Computed values

compound	space group	method	elastic shear modulus [GPa]	Young's modulus (Y) [GPa]	Poisson's ratio ν	calculated density [g/cm3]	bulk modulus [GPa]	elastic anisotropy index Aᵁ
ScFe2CP	No. 63	r²SCAN	88.2	220	0.25	5.49	146	0.22